Simulation summary

When CMn2 (C2/m) (90° spiral magnetic order) is calculated with HSE06, the density of electronic states g(E) within roughly 0.4 eV on either side of the Fermi level is 0.372 states/eV per atom and the maximum spin magnetic moment on a single atom is 2.581 μ_B.
We ran r²SCAN on BaCuMnTe3 (P21/m) (on the lattice of BaCuMnSe3) and found that its density of electronic states g(E) within roughly 0.4 eV on either side of the Fermi level is 0.367 states/eV per atom and its DOS spin polarization near E_F is 57.45 %.
When Zn6NiMn (I4/mmm) (pressure: 12 GPa) is calculated with PBEsol, the density of electronic states g(E) within roughly 0.4 eV on either side of the Fermi level is 0.374 states/eV per atom and the maximum spin magnetic moment on a single atom is 2.161 μ_B.
We ran MS0 on WNb6TaC4 (P3m1) (pressure: 8 GPa) and found that its density of electronic states g(E) within roughly 0.4 eV on either side of the Fermi level is 0.386 states/eV per atom.
We ran r²SCAN on SnTi2ZrS8 (C2/m) (under +1.5% shear between [010] and [001]) and found that its density of electronic states g(E) within roughly 0.4 eV on either side of the Fermi level is 0.124 states/eV per atom, its strain energy is 0.309 meV/atom and its stress in shear is 0.301 GPa.
When SnCdCu2Te4 (Aem2) is calculated with PBEsol, the density of electronic states g(E) within roughly 0.4 eV on either side of the Fermi level is 0.334 states/eV per atom, the G_VRH is 14.90 GPa, the polycrystalline Young's modulus (Hill) is 40.56 GPa, the Poisson's ratio (Hill) is 0.361, the speed of sound (longitudinal, polycrystalline) is 3.351 km s⁻¹ and the shear sound speed (polycrystalline) is 1.563 km s⁻¹.
When Nb16TiTa (C2/m) is calculated with PBEsol, the density of electronic states g(E) within roughly 0.4 eV on either side of the Fermi level is 1.428 states/eV per atom.
We ran r²SCAN on Co3FeHf2 (P6_3/mmc) and found that its density of electronic states g(E) within roughly 0.4 eV on either side of the Fermi level is 0.921 states/eV per atom, its DOS spin polarization near E_F is -31.05 % and its maximum spin magnetic moment on a single atom is 2.728 μ_B.
When IrRuNb2O8 (Imm2) is calculated with TM, the density of electronic states g(E) within roughly 0.4 eV on either side of the Fermi level is 0.227 states/eV per atom, the DOS spin polarization near E_F is -28.84 % and the maximum spin magnetic moment on a single atom is 0.651 μ_B.
When CuY4O7 (C2/m) is calculated with r2SCAN+rVV10, the density of electronic states g(E) within roughly 0.4 eV on either side of the Fermi level is 0.063 states/eV per atom.
We ran HSE06 on InCu3AuAg (P-3m1) (P-3m1 ordering, 0% unlike pairs) and found that its density of electronic states g(E) within roughly 0.4 eV on either side of the Fermi level is 0.243 states/eV per atom.
We ran r²SCAN on ZrB12 (zirconium dodecaboride) (Fm-3m) (+2% (001) biaxial strain) and found that its density of electronic states g(E) within roughly 0.4 eV on either side of the Fermi level is 0.099 states/eV per atom, its strain energy is 10.11 meV/atom and its direction-averaged in-plane stress σ_ip (positive for tension) is 10.10 GPa.